TASK predicts that monoclinic Zr3Pt2Si4 (C2/m) (ε_biax = -0.75% in the (010) plane) has a mean density of states in a window of roughly ±0.2 eV centred on EF of 0.248 states/eV per atom.
LAK predicts that trigonal HfTi2C2 (P3m1) (at 5 GPa) has a mean density of states in a window of roughly ±0.2 eV centred on EF of 0.336 states/eV per atom.
r2SCAN+rVV10 gives monoclinic Ta2V4FeIr (Pm) a mean density of states in a window of roughly ±0.2 eV centred on EF of 0.628 states/eV per atom.
rev-vdW-DF2 predicts that monoclinic arsenic pentaselenide (C2/m) (lattice fixed to that of As2Te5) has a mean density of states in a window of roughly ±0.2 eV centred on EF of 0.351 states/eV per atom.
HLE17 predicts that monoclinic Ni2Se3 (P21/m) has a mean density of states in a window of roughly ±0.2 eV centred on EF of 0.735 states/eV per atom.
HSE06 predicts that monoclinic Au7Al3 (C2/m) (lattice fixed to that of Pd7Al3) has a mean density of states in a window of roughly ±0.2 eV centred on EF of 0.193 states/eV per atom.
MS-B86bl predicts that cubic VTaMoIr (F-43m) has a mean density of states in a window of roughly ±0.2 eV centred on EF of 0.867 states/eV per atom and an avg. Fermi velocity vF of 3.236 10⁵ m/s.
vdW-DF predicts that orthorhombic Fe2Pd3Ni3 (Pmmm) (ε_biax = -2% in the (001) plane) has a mean density of states in a window of roughly ±0.2 eV centred on EF of 0.786 states/eV per atom, a spin polarization near the Fermi level of -62.41 % and a maximum local spin moment of 3.101 μ_B.
SCAN gives tetragonal V3B2 (P4/mbm) (ε_biax = +0.8% in the (001) plane) a mean density of states in a window of roughly ±0.2 eV centred on EF of 0.365 states/eV per atom.
r2SCAN+D3(BJ) predicts that 3R-TaSe2 (R3m) (at 6 GPa) has a mean density of states in a window of roughly ±0.2 eV centred on EF of 0.728 states/eV per atom and an avg. Fermi velocity vF of 3.047 10⁵ m/s.
TM gives monoclinic Mg2ZnAl2 (P2/m) (remark: doubtful) a mean density of states in a window of roughly ±0.2 eV centred on EF of 0.396 states/eV per atom.
rMS-RPBEl predicts that Ta2Co (I4/mcm) has a mean density of states in a window of roughly ±0.2 eV centred on EF of 0.846 states/eV per atom.
PBEsol gives tetragonal Cr2PtPdNi2 (P4/mmm) (remark: not the ground state; doubtful) a mean density of states in a window of roughly ±0.2 eV centred on EF of 1.040 states/eV per atom, a G_VRH of 111.3 GPa, a modulus of elasticity (Hill average) of 291.7 GPa, an elastic tensor component C11 of 462.9 GPa, an elastic tensor component C12 of 112.8 GPa and an elastic tensor component C13 of 205.7 GPa.
LDA predicts that monoclinic Si2BGe (C2/m) (remark: doubtful: a label or description may not fit the structure that was computed) has a mean density of states in a window of roughly ±0.2 eV centred on EF of 0.435 states/eV per atom.
PBEsol+SOC predicts that monoclinic Ru3Cu2Co2 (C2/m) has a mean density of states in a window of roughly ±0.2 eV centred on EF of 1.127 states/eV per atom, a maximum local spin moment of 1.243 μ_B and a largest single-atom μ_orb (magnitude) of 0.068 μ_B.
WC gives orthorhombic TiNi2Si6 (Immm) (ε_biax = +2% in the (010) plane) a mean density of states in a window of roughly ±0.2 eV centred on EF of 0.479 states/eV per atom.
LDA gives tetragonal PuAsTe (P4/nmm) a mean density of states in a window of roughly ±0.2 eV centred on EF of 2.372 states/eV per atom, a spin polarization near the Fermi level of 90.77 % and a maximum local spin moment of 4.611 μ_B.
LDA gives inverse Heusler Fe2CoSi (F-43m) (ε_biax = +1% in the (001) plane) a mean density of states in a window of roughly ±0.2 eV centred on EF of 0.522 states/eV per atom, an avg. Fermi velocity vF of 3.405 10⁵ m/s, a spin polarization near the Fermi level of 11.30 %, a maximum local spin moment of 2.487 μ_B, a magnetocrystalline anisotropy K per atom (K > 0 for an easy axis) of -0.006 meV atom⁻¹ and a MAE per unit volume (positive for easy-axis anisotropy) of -0.100 MJ/m³.
LDA gives cubic ordered Cd0.5Zn0.5 (Pm-3m) a mean density of states in a window of roughly ±0.2 eV centred on EF of 0.385 states/eV per atom.
HSE06 predicts that tetragonal NpAu2Sn2 (I4/mmm) (remark: not the ground state) has a mean density of states in a window of roughly ±0.2 eV centred on EF of 0.765 states/eV per atom, a spin polarization near the Fermi level of 73.36 % and a maximum local spin moment of 4.107 μ_B.
SCAN+rVV10 gives cubic MnCu3 (Pm-3m) (remark: not the ground state) a mean density of states in a window of roughly ±0.2 eV centred on EF of 0.449 states/eV per atom, an avg. Fermi velocity vF of 6.164 10⁵ m/s, a spin polarization near the Fermi level of -31.35 % and a maximum local spin moment of 4.007 μ_B.
LAK predicts that A15 V3Sb (remark: doubtful: the average over energy may be far from the value at the Fermi level itself, and can even change the other way) has a mean density of states in a window of roughly ±0.2 eV centred on EF of 0.429 states/eV per atom.
r2SCAN predicts that rhombohedral Al4BN4P (R3m) (at 1 GPa) has a mean density of states in a window of roughly ±0.2 eV centred on EF of 0.106 states/eV per atom.
PBEsol predicts that tetragonal Ag5Zn4Al (P4/mmm) has a mean density of states in a window of roughly ±0.2 eV centred on EF of 0.233 states/eV per atom.
r2SCAN predicts that monoclinic Fe2Pt6CuAg (Cm) has a mean density of states in a window of roughly ±0.2 eV centred on EF of 0.554 states/eV per atom, a spin polarization near the Fermi level of -34.83 % and a maximum local spin moment of 3.368 μ_B.
PBEsol predicts that Au7Co (Fm-3m) (on the lattice of Ir7Co) has a mean density of states in a window of roughly ±0.2 eV centred on EF of 0.765 states/eV per atom, a spin polarization near the Fermi level of -59.43 %, an elastic tensor component C11 of 475.7 GPa, an elastic tensor component C12 of 407.8 GPa, an elastic tensor component C44 of 116.7 GPa and a maximum local spin moment of 1.123 μ_B.
vdW-DF predicts that orthorhombic Cu3Al (Pmmn) has a mean density of states in a window of roughly ±0.2 eV centred on EF of 0.310 states/eV per atom.
r2SCAN predicts that YScAu2Si2 (P3m1) (on the lattice of YScAu2Ge2) (remark: doubtful: the average over energy may be far from the value at the Fermi level itself, and can even change the other way) has a mean density of states in a window of roughly ±0.2 eV centred on EF of 0.356 states/eV per atom.
r2SCAN+rVV10 predicts that orthorhombic MnFe2Pb3 (Cmmm) has a mean density of states in a window of roughly ±0.2 eV centred on EF of 0.494 states/eV per atom, a spin polarization near the Fermi level of -12.12 % and a maximum local spin moment of 3.724 μ_B.
optB86b-vdW predicts that tetragonal LaZnAl2Ga (I4mm) has a mean density of states in a window of roughly ±0.2 eV centred on EF of 0.325 states/eV per atom.
PBEsol predicts that hexagonal ordered Sn2CTe0.5Se0.5 (P-6m2) has a mean density of states in a window of roughly ±0.2 eV centred on EF of 0.402 states/eV per atom.
LDA predicts that TiNb4Pt3 (Cmmm) has a mean density of states in a window of roughly ±0.2 eV centred on EF of 0.874 states/eV per atom.